{"compound": "ordered Mg0.5Zn0.5Se", "space_group": "P-4m2, no. 115", "system": "point defect Se_Zn", "method": "r²SCAN+rVV10 with HSE06 band edges", "PL FWHM (300 K, hole capture, initial charge -1) [eV]": 0.60}